Computed values

| crystal | symmetry | system | method | remark | highest Γ-point phonon frequency [cm^-1] |
|---|---|---|---|---|---|
| InB<sub>5</sub>PSb<sub>5</sub> | P3m1 | - | PET-OMat-S (machine-learned potential) | without LO-TO splitting | 728 |
| C<sub>23</sub>H<sub>11</sub>F<sub>5</sub>O<sub>2</sub>S<sub>2</sub> | P-1 | pressurized to 2 GPa | PET-OMat-S+D3(BJ) (machine-learned potential) | without LO-TO splitting | 3235 |
| ScSb<sub>2</sub>O<sub>4</sub>Cl | P4/mmm | - | SevenNet-l3i5 (machine-learned potential) | without LO-TO splitting | 536 |
| Mo<sub>4</sub>Mn<sub>5</sub>CrNi<sub>2</sub> | C2/m | - | DFT-PBEsol | without LO-TO splitting | 380 |
| YbMn<sub>2</sub>Pb<sub>2</sub> | I4/mmm | - | DFT-PBEsol | not the ground state; without LO-TO splitting | 215 |
| SbAuF<sub>6</sub> | Fm-3m | - | SevenNet-l3i5 (machine-learned potential) | without LO-TO splitting | 569 |
| W<sub>5</sub>Nb | P4/mmm | - | DFT-PBEsol | without LO-TO splitting | 258 |
| NpAl<sub>3</sub> | Pm-3m | - | SevenNet-0 (machine-learned potential) | not the ground state; without LO-TO splitting | 214 |
| ZnTiH<sub>6</sub> | R-3m | - | PET-MAD-S 1.6 (machine-learned potential) | without LO-TO splitting | 1320 |
| Cd6SSe2Te3 | Pmm2 | - | DFT-r2SCAN | without LO-TO splitting | 259 |
| Fe<sub>4</sub>Ni<sub>5</sub> | I4/mmm | - | MEAM (force field) | without LO-TO splitting | 269 |
| Ni<sub>3</sub>AgSb<sub>2</sub>Bi | Cm | - | MACE-MPA-0 (machine-learned potential) | without LO-TO splitting | 210 |
| Sr<sub>2</sub>HfNbSe<sub>6</sub> | P4/mmm | - | MACE-MPA-0 (machine-learned potential) | without LO-TO splitting | 237 |
| ScTaCo4Ga2 | P-6m2 | - | MACE-MPA-0 (machine-learned potential) | without LO-TO splitting | 255 |
| Mn<sub>4</sub>CoRh<sub>7</sub>Al<sub>4</sub> | P-43m | - | SevenNet-0 (machine-learned potential) | without LO-TO splitting | 274 |
| NiAgCo<sub>3</sub> | Cm | - | MACE-MPA-0 (machine-learned potential) | without LO-TO splitting | 227 |
| Ti2CoAl4 | Cm | - | PET-OMat-S (machine-learned potential) | without LO-TO splitting | 342 |
| Hf<sub>4</sub>Si<sub>2</sub>CO | P-3m1 | - | DFT-PBEsol | without LO-TO splitting | 616 |
| PtRh<sub>3</sub>Al<sub>4</sub> | Im-3m | - | DFT-PBEsol | without LO-TO splitting | 328 |
| ordered Zn<sub>0.375</sub>Hg<sub>0.625</sub>Se<sub>0.5</sub>Te<sub>0.5</sub> | P3m1 | Cm ordering, 50% unlike pairs | Stillinger-Weber (force field) | without LO-TO splitting | 290 |
| Y<sub>5</sub>CoLi<sub>4</sub> | P4/mmm | - | PET-OMat-S (machine-learned potential) | without LO-TO splitting | 334 |
| C<sub>32</sub>H<sub>16</sub>O<sub>6</sub> | P2<sub>1</sub>/c | pressurized to 2 GPa | HSE06+D3(BJ) | without LO-TO splitting | 3269 |
| Y<sub>2</sub>Co<sub>2</sub>CPb<sub>2</sub> | C2/m | - | PET-OMat-S (machine-learned potential) | without LO-TO splitting | 906 |
| Al5PtCo2 | I4/mmm | - | EAM (force field) | doubtful: it relaxed to a cell whose proportions differ from the given one's by over 8%; without LO-TO splitting | 309 |